First-principles data

K4SnO4 (No. 2), Ca_K center (site 4 of 4), 1 of 16 replaced; r²SCAN; substitution energy -1.02 eV
TaRh2Zn (No. 139), Hg_Zn center, 1 of 8 replaced; r²SCAN; substitution energy 1.38 eV
ordered Sn0.5Ge0.5O2 (No. 47), Bi_Sn center (site 2 of 2), 1 of 6 replaced; HSE (remark: doubtful: it includes the strain energy of another functional's geometry); substitution energy 4.27 eV
Zr3Ga5 (No. 63), Li_Ga center (site 1 of 3), 1 of 20 replaced; HSE; substitution energy 0.69 eV
SrMgPdZn (No. 160), Ca_Sr center, 1 of 13 replaced; rev-vdW-DF2 (remark: doubtful: it includes the strain energy of another functional's geometry); substitution energy 0.06 eV
MgH4O2I2 (C2/m), Se substituting for I, 1 in 6; MACE-MPA-0 (machine-learned potential); substitution energy 1.01 eV
Ga2AlBAs4 (No. 8), S_As center (site 1 of 4), 1 of 36 replaced; HSE (remark: doubtful: it includes the strain energy of another functional's geometry); substitution energy 0.17 eV
BaAu3Si (No. 12), Hf_Ba center, 1 of 6 replaced; r²SCAN; substitution energy 2.41 eV
rock-salt RbBr (No. 225), O_Br center, 1 of 16 replaced; r²SCAN; substitution energy 3.49 eV
1T-TiS2 (P-3m1), Se substituting for Ti, 1 in 9; r2SCAN+D3(BJ); substitution energy 5.61 eV
Y3NiAl3Ge2 (P31m), Ga substituting for Ge, 1 in 6; HSE; substitution energy 0.29 eV
ordered Mg0.125Zn0.875O (No. 12), Al_Zn center (site 1 of 4), 1 of 21 replaced; r2SCAN+rVV10 (remark: doubtful); substitution energy -2.01 eV
BaGa2O4 (No. 40), Zn_Ga center, 1 of 12 replaced; GGA-PBEsol; substitution energy 3.27 eV
L10 AuCu (No. 123), Pt_Au center, 1 of 16 replaced; LDA (remark: doubtful: it includes the strain energy of another functional's geometry); substitution energy -0.27 eV
auricupride (AuCu3), Fe_Cu center, 1 of 24 replaced; r2SCAN+rVV10 (remark: doubtful: it includes the strain energy of another functional's geometry); substitution energy 0.65 eV
Ca2Pd3AgSb4 (No. 21), Li_Pd center (5-fold site), 1 of 9 replaced; r²SCAN; substitution energy 0.32 eV
Au5Cu (No. 189), Li_Au center (next to 9 Au and 3 Cu), 1 of 30 replaced; r2SCAN+rVV10; substitution energy -1.07 eV
Pt6CuSb (No. 225), Bi_Sb center, 1 of 4 replaced; GAM (remark: doubtful: it includes the strain energy of another functional's geometry); substitution energy 1.12 eV
ordered In1.5Al0.5Se3 (No. 8), P_Se center (site 2 of 6), 1 of 18 replaced; rVV10; substitution energy 1.95 eV
Cu2CdSnS2Se2 (No. 42), Te_Se center, 1 of 8 replaced; LDA (remark: doubtful: it includes the strain energy of another functional's geometry); substitution energy 0.63 eV
CsRbBr2F2 (I4mm, No. 107), K dopant on a Rb site, 1 in 5; HSE; substitution energy 0.02 eV
Mg2Zn6S5Se3 (No. 156), Li_Zn center (site 3 of 6), 1 of 18 replaced; HSE (remark: doubtful: it includes the strain energy of another functional's geometry); substitution energy 0.92 eV
Sb8Te3 (C2/m), I substituting for Te (6-fold site), 1 in 9; OFR2 (remark: doubtful: it includes the strain energy of another functional's geometry); substitution energy 0.15 eV
CsMg2Zn2As3 (Pmmm), Au substituting for Zn, 1 in 8; HSE (remark: doubtful: it includes the strain energy of another functional's geometry); substitution energy 1.04 eV
Cr2GaC MAX phase, Hg_Ga center, 1 of 8 replaced; LDA (remark: doubtful: it includes the strain energy of another functional's geometry); substitution energy 2.54 eV
Cs2ScCl5 (P4/mmm), Mg substituting for Sc, 1 in 4; TM (remark: doubtful: it includes the strain energy of another functional's geometry); substitution energy 3.84 eV
HfB2 (No. 164), Mg_Hf center, 1 of 18 replaced; TM (remark: doubtful: it includes the strain energy of another functional's geometry); substitution energy 3.11 eV
BaLaTi2O5 (No. 123), K_Ba center, 1 of 4 replaced; GGA-PBEsol; substitution energy 1.14 eV
InBi (P-6m2), Ge substituting for In, 1 in 18; HSE (remark: doubtful); substitution energy 0.56 eV
InGa4Al3P8 (No. 6), Sn_Ga center (site 3 of 3), 1 of 8 replaced; MS0 (remark: doubtful: it includes the strain energy of another functional's geometry); substitution energy 2.00 eV
Zr3TiO8 (Fmm2), Hf substituting for Zr (4-fold site), 1 in 6; GGA-PBEsol (remark: doubtful: it relaxed to a cell whose proportions differ from the given one's by over 8%); substitution energy -0.29 eV
Bi4Ge3O12 (No. 220), Ru_Bi center, 1 of 8 replaced; MS-PBEl (remark: doubtful: it includes the strain energy of another functional's geometry); substitution energy 3.05 eV